the gas-phase reaction Al(C2H5)2Cl → Al(C2H5)Cl + C2H5 was studied in a collision-limit estimate on PBE0-D3(BJ) with Lindemann falloff (remark: not checked against measurements), where its upper-limit log10 k (k in s⁻¹) at 300 °C with 100 Pa of N$_{2}$ as bath gas equals -7.5.
the gas-phase reaction Al(MeCp)I2 → AlHI2 + cyclo[C(CH2)CHCHCHCH] was studied in transition-state theory on CCSD(T)//PBE0-D3(BJ) with Lindemann falloff (remark: the same calculation in ωB97M-V missed its lab check on main-group rates; a bond opens before this saddle, over an unknown barrier), where its upper-limit log10 k (k in s⁻¹) at 300 °C with 100 Pa of N$_{2}$ as bath gas equals -6.3.